First-principles data

Q: What does r2SCAN+rVV10 give for amorphous Y71Si29 oxide (remark: a learned potential made the glass; this method failed its lab check; its conductivities tend to be low)?
A: The Allen-Feldman thermal conductivity at 300 K is 0.816 W/(m K) and the thermal diffusivity at 300 K is 0.362 mm²/s.

Q: What does r2SCAN+rVV10 give for a-Se0.5In0.2S0.16Ge0.14 (remark: a learned potential made the glass; this method failed its lab check; its conductivities tend to be low)?
A: The Allen-Feldman thermal conductivity at 300 K is 0.168 W/(m K) and the thermal diffusivity at 300 K is 0.123 mm²/s.

Q: What does r2SCAN+rVV10 give for a-S0.52Ge0.28Se0.2 (remark: a learned potential made the glass; this method failed its lab check; its conductivities tend to be low)?
A: The Allen-Feldman thermal conductivity at 300 K is 0.173 W/(m K) and the thermal diffusivity at 300 K is 0.134 mm²/s.

Q: What does r2SCAN+rVV10 give for a-HfSiZrOx (Hf:Si:Zr = 59:30:11) (remark: a learned potential made the glass; this method failed its lab check; its conductivities tend to be low)?
A: The Allen-Feldman thermal conductivity at 300 K is 0.704 W/(m K) and the thermal diffusivity at 300 K is 0.306 mm²/s.

Task: estimate the r2SCAN+rVV10 result for a-Te0.32Se0.31Ge0.23Sn0.14 (remark: a learned potential made the glass; this method failed its lab check; its conductivities tend to be low).
Answer: Allen-Feldman thermal conductivity at 300 K 0.150 W/(m K) and thermal diffusivity at 300 K 0.118 mm²/s

Task: estimate the r2SCAN+rVV10 result for a-BCNH (atomic ratio B:C:N:H = 18:60:17:5, 2.467 g/cc) (remark: a learned potential made the glass; this method failed its lab check; its conductivities tend to be low).
Answer: Allen-Feldman thermal conductivity at 300 K 1.75 W/(m K) and thermal diffusivity at 300 K 0.882 mm²/s

Q: What does r2SCAN+rVV10 give for amorphous hafnium aluminum oxynitride (Hf0.51Al0.49O1.411N0.23) (remark: a learned potential made the glass; this method failed its lab check; its conductivities tend to be low)?
A: The Allen-Feldman thermal conductivity at 300 K is 0.890 W/(m K) and the thermal diffusivity at 300 K is 0.352 mm²/s.

Q: What does r2SCAN+rVV10 give for amorphous hafnium aluminum oxynitride (Hf0.95Al0.05O1.587N0.258) (remark: a learned potential made the glass; this method failed its lab check; its conductivities tend to be low)?
A: The Allen-Feldman thermal conductivity at 300 K is 0.859 W/(m K) and the thermal diffusivity at 300 K is 0.337 mm²/s.

Task: estimate the r2SCAN+rVV10 result for a-La0.59Ta0.31Zr0.05Te0.05Ox (remark: a learned potential made the glass; this method failed its lab check; its conductivities tend to be low).
Answer: Allen-Feldman thermal conductivity at 300 K 0.687 W/(m K) and thermal diffusivity at 300 K 0.316 mm²/s

Task: estimate the r2SCAN+rVV10 result for a-Si0.61Ca0.2La0.19Ox (remark: a learned potential made the glass; this method failed its lab check; its conductivities tend to be low).
Answer: Allen-Feldman thermal conductivity at 300 K 0.702 W/(m K) and thermal diffusivity at 300 K 0.356 mm²/s

Task: estimate the r2SCAN+rVV10 result for a-Ti0.39Al0.37Hf0.24Ox (remark: a learned potential made the glass; this method failed its lab check; its conductivities tend to be low).
Answer: Allen-Feldman thermal conductivity at 300 K 1.01 W/(m K) and thermal diffusivity at 300 K 0.398 mm²/s

Task: estimate the r2SCAN+rVV10 result for a-Se0.95Si0.05 (remark: a learned potential made the glass; this method failed its lab check; its conductivities tend to be low).
Answer: Allen-Feldman thermal conductivity at 300 K 0.131 W/(m K) and thermal diffusivity at 300 K 0.104 mm²/s